Q: What does r2SCAN+D3(BJ) give for a substitutional Sb impurity at the Sn site (site 3 of 3) in HfSn<sub>3</sub>S<sub>8</sub> (No. 8) (1 out of 6) (remark: doubtful: the moment doesn't fit the electron count, so bands are partly filled on this k-mesh)?
A: The total spin moment per cell is 0.556 μB and the maximum local spin moment is 0.087 μB.

Task: estimate the r2SCAN result for a substitutional Co impurity at the Ni site in NiCu<sub>2</sub> (No. 225) (1 out of 8) (remark: doubtful: the moment doesn't fit the electron count, so bands are partly filled on this k-mesh).
Answer: total spin moment per cell 2.857 μB and maximum local spin moment 1.923 μB

Task: estimate the r2SCAN result for a substitutional Bi impurity at the Mg site (site 1 of 2) in Mg<sub>2</sub>TiGeO<sub>6</sub> (No. 146) (1 out of 8) (remark: doubtful).
Answer: total spin moment per cell 1 μB and maximum local spin moment 0.240 μB

Q: What does LDA give for a substitutional Au impurity at the Mg site in periclase (MgO) (6.25% Au doping)?
A: The total spin moment per cell is 1 μB and the maximum local spin moment is 0.459 μB.

Task: estimate the PBEsol result for a neutral N vacancy in Ge<sub>3</sub>N<sub>4</sub> (No. 220) (28-atom supercell) (remark: doubtful).
Answer: total spin moment per cell 0.097 μB and maximum local spin moment 0.004 μB

Q: What does PW91 give for a neutral P vacancy (site 1 of 6) in InGaP2 (P3m1) (36-atom cell) (remark: doubtful)?
A: The total spin moment per cell is 0.386 μB and the maximum local spin moment is 0.027 μB.

Q: What does r2SCAN give for a substitutional Br impurity at the O site (site 1 of 4) in Lu<sub>2</sub>TaNbO<sub>8</sub> (No. 3) (1 out of 16)?
A: The total spin moment per cell is 1 μB.

Task: estimate the r2SCAN+D3(BJ) result for N substituting for O in ZrO2 (P-3m1) (16.7% N).
Answer: total spin moment per cell 1 μB